{"compound": "Ni4GeO6", "space_group": "Pmma", "method": "a learned potential, on slabs that it relaxed and DFT didn't", "area-weighted surface energy of the Wulff shape (MLIP-relaxed slabs, no DFT relaxation) [J/m2]": 0.90, "area fraction of the dominant facet family in the Wulff shape (MLIP-relaxed slabs, no DFT relaxation) [%]": 57, "equilibrium crystal shape (ECS) flatness (slabs relaxed by ML potential, not DFT)": 2.68, "equilibrium morphology elongation (slabs optimised with an ML potential, not with DFT)": 1.01, "ECS sphericity from MLFF-relaxed slabs without DFT relaxation": 0.73}
{"compound": "potassium tetrasilicate (K2Si4O9)", "space_group": "R3m", "method": "a learned potential, on slabs that it relaxed and DFT didn't", "area-weighted surface energy of the Wulff shape (MLIP-relaxed slabs, no DFT relaxation) [J/m2]": 0.33, "area fraction of the dominant facet family in the Wulff shape (MLIP-relaxed slabs, no DFT relaxation) [%]": 90, "equilibrium crystal shape (ECS) flatness (slabs relaxed by ML potential, not DFT)": 1, "equilibrium morphology elongation (slabs optimised with an ML potential, not with DFT)": 5.1, "ECS sphericity from MLFF-relaxed slabs without DFT relaxation": 0.69}
{"compound": "KMg4Te4I", "space_group": "P2_13", "method": "a learned potential, on slabs that it relaxed and DFT didn't", "area-weighted surface energy of the Wulff shape (MLIP-relaxed slabs, no DFT relaxation) [J/m2]": 0.38, "area fraction of the dominant facet family in the Wulff shape (MLIP-relaxed slabs, no DFT relaxation) [%]": 63, "equilibrium crystal shape (ECS) flatness (slabs relaxed by ML potential, not DFT)": 1, "equilibrium morphology elongation (slabs optimised with an ML potential, not with DFT)": 1, "ECS sphericity from MLFF-relaxed slabs without DFT relaxation": 0.94}
{"compound": "KHf12B16Bi7", "space_group": "P3m1", "method": "a learned potential, on slabs that it relaxed and DFT didn't", "area-weighted surface energy of the Wulff shape (MLIP-relaxed slabs, no DFT relaxation) [J/m2]": 0.51, "area fraction of the dominant facet family in the Wulff shape (MLIP-relaxed slabs, no DFT relaxation) [%]": 79, "equilibrium crystal shape (ECS) flatness (slabs relaxed by ML potential, not DFT)": 7.95, "equilibrium morphology elongation (slabs optimised with an ML potential, not with DFT)": 1, "ECS sphericity from MLFF-relaxed slabs without DFT relaxation": 0.50}
{"compound": "YLF (lithium yttrium fluoride)", "method": "a learned potential, on slabs that it relaxed and DFT didn't", "area-weighted surface energy of the Wulff shape (MLIP-relaxed slabs, no DFT relaxation) [J/m2]": 0.71, "area fraction of the dominant facet family in the Wulff shape (MLIP-relaxed slabs, no DFT relaxation) [%]": 57, "equilibrium crystal shape (ECS) flatness (slabs relaxed by ML potential, not DFT)": 1, "equilibrium morphology elongation (slabs optimised with an ML potential, not with DFT)": 1.13, "ECS sphericity from MLFF-relaxed slabs without DFT relaxation": 0.93}
{"compound": "AgCu2SbSe4", "space_group": "I-42m", "method": "a learned potential, on slabs that it relaxed and DFT didn't", "area-weighted surface energy of the Wulff shape (MLIP-relaxed slabs, no DFT relaxation) [J/m2]": 0.44, "area fraction of the dominant facet family in the Wulff shape (MLIP-relaxed slabs, no DFT relaxation) [%]": 55, "equilibrium crystal shape (ECS) flatness (slabs relaxed by ML potential, not DFT)": 1.21, "equilibrium morphology elongation (slabs optimised with an ML potential, not with DFT)": 1, "ECS sphericity from MLFF-relaxed slabs without DFT relaxation": 0.93}
{"compound": "hexagonal BiPO4", "space_group": "P3121", "method": "a learned potential, on slabs that it relaxed and DFT didn't", "area-weighted surface energy of the Wulff shape (MLIP-relaxed slabs, no DFT relaxation) [J/m2]": 0.68, "area fraction of the dominant facet family in the Wulff shape (MLIP-relaxed slabs, no DFT relaxation) [%]": 48, "equilibrium crystal shape (ECS) flatness (slabs relaxed by ML potential, not DFT)": 1, "equilibrium morphology elongation (slabs optimised with an ML potential, not with DFT)": 1.22, "ECS sphericity from MLFF-relaxed slabs without DFT relaxation": 0.91}
{"compound": "V13S24", "space_group": "R-3", "method": "a learned potential, on slabs that it relaxed and DFT didn't", "area-weighted surface energy of the Wulff shape (MLIP-relaxed slabs, no DFT relaxation) [J/m2]": 0.58, "area fraction of the dominant facet family in the Wulff shape (MLIP-relaxed slabs, no DFT relaxation) [%]": 44, "equilibrium crystal shape (ECS) flatness (slabs relaxed by ML potential, not DFT)": 1.38, "equilibrium morphology elongation (slabs optimised with an ML potential, not with DFT)": 1, "ECS sphericity from MLFF-relaxed slabs without DFT relaxation": 0.90}